{"compound": "La2Cr2C3", "space_group": "C2/m, No. 12", "system": "copper-for-chromium substitution, 1 out of 8", "method": "HSE06", "remark": "doubtful: it includes the strain energy of another functional's geometry", "substitution energy E_sub [eV]": 0.27}
{"compound": "Ca4N2ClI", "space_group": "R-3m, No. 166", "system": "carbon-for-nitrogen substitution, 1 out of 8", "method": "r2SCAN", "substitution energy E_sub [eV]": 3.94}
{"compound": "stannite CZGeSe", "system": "gallium-for-zinc substitution, 1 out of 4", "method": "PBEsol", "substitution energy E_sub [eV]": 0.44}
{"compound": "Ga4AlP3Sb2", "space_group": "Cm, No. 8", "system": "lead-for-gallium substitution (site 2 of 4), 1 out of 12", "method": "MS0", "remark": "doubtful: it includes the strain energy of another functional's geometry", "substitution energy E_sub [eV]": 1.90}
{"compound": "Cd4HgS4Se", "space_group": "P1, No. 1", "system": "arsenic-for-sulfur substitution (site 4 of 4), 1 out of 12", "method": "AM05", "remark": "doubtful: it includes the strain energy of another functional's geometry", "substitution energy E_sub [eV]": 1.98}
{"compound": "InGaSe2", "space_group": "P-6m2, No. 187", "system": "sulfur-for-selenium substitution (site 2 of 4), 1 out of 24", "method": "optB88-vdW", "remark": "doubtful: it includes the strain energy of another functional's geometry", "substitution energy E_sub [eV]": -0.34}
{"compound": "Heusler MnFe2Si", "system": "tin-for-iron substitution, 1 out of 16", "method": "PBEsol", "remark": "doubtful", "substitution energy E_sub [eV]": 3.83}
{"compound": "Ca2CuO3 (dicalcium cuprate)", "space_group": "Immm, No. 71", "system": "sodium-for-calcium substitution, 1 out of 10", "method": "MACE-MPA-0 (machine-learned potential)", "substitution energy E_sub [eV]": 2.96}
{"compound": "α-cristobalite GeO2", "space_group": "P41212", "system": "Nb substituting for Ge, 1 in 8", "method": "PET-OMat-S+D3(BJ) (machine-learned potential)", "substitution energy E_sub [eV]": -1.31}
{"compound": "C15 NbCr2", "space_group": "Fd-3m, No. 227", "system": "cadmium-for-niobium substitution, 1 out of 8", "method": "TM", "substitution energy E_sub [eV]": 1.20}
{"compound": "MgRh2Al", "space_group": "P4/mmm", "system": "Cd substituting for Mg, 1 in 8", "method": "r2SCAN", "substitution energy E_sub [eV]": 0.84}
{"compound": "Y3ZrRh4", "space_group": "P4/mmm, No. 123", "system": "hafnium-for-yttrium substitution (14-fold site), 1 out of 12", "method": "mBEEF", "remark": "doubtful: it includes the strain energy of another functional's geometry", "substitution energy E_sub [eV]": 0.07}
{"compound": "Mo5Ag2", "space_group": "I4/mmm", "system": "Cu substituting for Ag, 1 in 10", "method": "r2SCAN+SOC", "remark": "doubtful: it includes the strain energy of another functional's geometry", "substitution energy E_sub [eV]": -0.33}
{"compound": "W3MoS3Te5", "space_group": "P1, No. 1", "system": "chlorine-for-sulfur substitution (site 3 of 3), 1 out of 6", "method": "r2SCAN+rVV10", "substitution energy E_sub [eV]": 1.16}
{"compound": "SnGe2Si2", "space_group": "P-1, No. 2", "system": "aluminum-for-tin substitution, 1 out of 6", "method": "r2SCAN", "remark": "doubtful", "substitution energy E_sub [eV]": 0.02}
{"compound": "AuSnInSe3", "space_group": "Cmcm, No. 63", "system": "bismuth-for-tin substitution, 1 out of 6", "method": "LDA", "remark": "doubtful: it includes the strain energy of another functional's geometry", "substitution energy E_sub [eV]": 0.67}
{"compound": "Y2Pt3Pd3", "space_group": "Pmmm, No. 47", "system": "silver-for-platinum substitution (site 3 of 3), 1 out of 12", "method": "PBEsol", "substitution energy E_sub [eV]": 0.60}
{"compound": "ZrCo3B2", "space_group": "R-3m, No. 166", "system": "vanadium-for-zirconium substitution (site 1 of 2), 1 out of 6", "method": "r2SCAN", "substitution energy E_sub [eV]": 0.88}
{"compound": "Ca2LaAl9", "space_group": "R-3m, No. 166", "system": "strontium-for-calcium substitution, 1 out of 8", "method": "HSE06", "substitution energy E_sub [eV]": 0.23}
{"compound": "HfCu2", "space_group": "I4/mmm, No. 139", "system": "niobium-for-hafnium substitution, 1 out of 9", "method": "r2SCAN", "substitution energy E_sub [eV]": 0.85}
{"compound": "Ti3Nb2C4", "space_group": "C2/m, No. 12", "system": "nitrogen-for-carbon substitution (next to 1 Nb and 5 Ti), 1 out of 12", "method": "r2SCAN", "substitution energy E_sub [eV]": -1.84}
{"compound": "Ti13Nb3", "space_group": "Amm2, No. 38", "system": "hafnium-for-titanium substitution (site 1 of 7), 1 out of 26", "method": "r2SCAN", "substitution energy E_sub [eV]": 0.18}
{"compound": "TiCoGe", "space_group": "Pnma, No. 62", "system": "gallium-for-germanium substitution, 1 out of 8", "method": "PET-MAD-S 1.6 (machine-learned potential)", "substitution energy E_sub [eV]": 0.59}
{"compound": "Au3In4Sn2", "space_group": "P3m1, No. 156", "system": "magnesium-for-tin substitution (site 1 of 2), 1 out of 8", "method": "SG4", "remark": "doubtful", "substitution energy E_sub [eV]": -0.61}